Computed values

## orthorhombic (Pca2_1) HfO2(111) ferroelectric capacitor with Ru(0001) electrodes at zero bias, 6 cation planes thick, hcp Ru strained to fit the film, abrupt single-domain model, polarization counted from cubic fluorite, with 1/2 O added for each outermost cation at its top interface, at the bottom electrode
r²SCAN+rVV10 results
remark: this method missed its lab check; includes any change in the interface's bonding
n-type Schottky barrier for P away from the electrode relative to P toward it: -0.12 eV
effective screening length λ: -0.016 angstrom

## MFM capacitor at 0 V (ferroelectric: Pca21 Hf0.5Zr0.5O2 (111), both electrodes: Ir (111)), 6 cation planes thick, ordered alloy, fcc Ir strained to fit the film, abrupt single-domain model, polarization counted from cubic fluorite, with 1/2 O removed and 1/2 F added for each outermost cation at its top interface, at the top electrode
r²SCAN+rVV10 results
remark: this method missed its lab check; includes any change in the interface's bonding
n-type Schottky barrier for P away from the electrode relative to P toward it: -0.23 eV
effective screening length λ: -0.030 angstrom